We ran DFT-LDA on ordered Mg$_{0.5}$Cd$_{0.5}$S$_{0.5}$Se$_{0.5}$(010) [#8] (10.4 Å film) and found that its ionization potential is 6.1 eV.
We ran HSEsol on Sn$_2$Se$_3$(0001) [#167] (6.5 Å film) (remark: doubtful: this k-mesh is coarse for a metal) and found that its ionization potential is 5.4 eV.
We ran HSE on SrScCuTe$_3$(110) [#63] (4.0 Å film) and found that its ionization potential is 5.1 eV.
We ran GAM on ordered Cd$_{0.25}$Zn$_{0.75}$S(010) [#8] (9.6 Å film) and found that its ionization potential is 6.2 eV.
We ran mBEEF on InGa$_2$BAs$_4$(010) [#8] (7.8 Å film) and found that its ionization potential is 5.4 eV.
When the (11-20) surface of MgZn2N2 [P-3m1] (8.3 Å film) is calculated with r2SCAN+D3(BJ), the ionization potential is 4.8 eV.
When a neutral sulfur vacancy defect (next to 1 S) in a sheet of AsS$_2$ (30-atom cell) is calculated with HSE, the ionization potential is 6.0 eV.
When K$_2$LiInAs$_2$(110) [#64] (9.9 Å film) is calculated with PBEsol+D3(BJ), the ionization potential is 3.2 eV.
When ordered Cd$_{0.2}$Hg$_{0.4}$Zn$_{0.4}$Te(100) [#5] (20.0 Å film) is calculated with r2SCAN+D4, the ionization potential is 5.5 eV.
When Cu$_2$FeAlO$_4$(10-10) [#164] (7.3 Å film) is calculated with HSE (remark: doubtful: this k-mesh is coarse for a metal), the ionization potential is 5.5 eV.
When the (001) surface of Y2GeSb [Cmcm] (4.1 Å film) is calculated with SG4, the ionization potential is 3.3 eV.
When TlPbBr$_3$(100) [#63] (8.7 Å film) is calculated with r2SCAN+rVV10, the ionization potential is 6.3 eV.
When the (11-20) surface of LiBaP [P-6m2] (17.5 Å film) is calculated with HSE, the ionization potential is 3.0 eV.
When the (10-10) surface of Cs3F2Cl [P-3m1] (11.4 Å film) is calculated with r²SCAN, the ionization potential is 5.6 eV.
When a chlorine dopant on an iodine site (next to 2 Mg and 1 Sr) in a sheet of SrMg$_2$I$_6$ (1 in 18) is calculated with GGA-PBEsol, the ionization potential is 6.5 eV.
We ran r²SCAN on a (110)-oriented slab of Fr$_2$Se (about 15 Å thick, with Cs for the outermost Fr) and found that its ionization potential is 3.2 eV.
When BaTeS$_3$(001) [#62] (16.5 Å film) is calculated with GGA-PBEsol, the ionization potential is 4.8 eV.
We ran r²SCAN on a neutral hafnium vacancy defect (site 1 of 2) in a sheet of Hf$_3$PtS$_8$ (36-atom cell) and found that its ionization potential is 6.0 eV.
We ran SCAN+rVV10 on a sheet of Sb2AsS2 [C2/m] (1 layer) and found that its ionization potential is 4.6 eV.
We ran r²SCAN on CaSn$_2$Te$_3$(10-10) [#164] (15.4 Å film) and found that its ionization potential is 4.9 eV.
When KCrOsO$_6$(11-20) [#149] (7.6 Å film) is calculated with DFT-LDA (remark: not the ground state), the ionization potential is 5.7 eV.
When NaIrS$_2$(11-20) [#164] (9.1 Å film) is calculated with DFT-LDA, the ionization potential is 4.7 eV.
We ran r²SCAN on Sc$_2$Te$_3$(001) [#70] (18.2 Å film) and found that its ionization potential is 5.1 eV.
When a 2D form of PdSnSe$_4$ [#10] (3 layers) is calculated with HSE06+D3(BJ), the ionization potential is 5.7 eV.
When Pb$_3$CdSeTe$_3$(010) [#8] (8.8 Å film) is calculated with GGA-PBEsol, the ionization potential is 4.7 eV.
When the (100) surface of HgS [Pmmn] (6.3 Å film) is calculated with SCAN+rVV10, the ionization potential is 6.1 eV. In the lab, HgS (phase not stated) shows an ionisation energy of 5.9 eV (photoelectric threshold).
We ran r2SCAN+D3(BJ)-ATM on In$_2$Al$_2$BAs$_5$(11-20) [#160] (4.0 Å film) and found that its ionization potential is 5.4 eV.
When BaNb$_2$O$_6$(100) [#55] (9.1 Å film) is calculated with HSE, the ionization potential is 6.8 eV.
We ran r²SCAN on the (010) surface of SnSi6C [Cm] (7.3 Å film) and found that its ionization potential is 4.7 eV.
When ramsdellite-type TiO$_2$(100) (14.1 Å film) is calculated with HSE, the ionization potential is 9.1 eV. Experiment gives TiO2 (anatase, I41/amd) an ionisation energy of 7.3 eV (valence band maximum relative to vacuum).
When the (100) surface of stishovite (SiO2) [P42/mnm] (8.4 Å film) is calculated with revTPSS, the ionization potential is 8.7 eV. In the lab, SiO2 (amorphous) shows an ionisation energy of 9.4 eV.
We ran PBEsol+D3(BJ) on a 2D form of In$_5$GaTeSe$_5$ [#8] (1 layer) (remark: doubtful) and found that its ionization potential is 5.7 eV.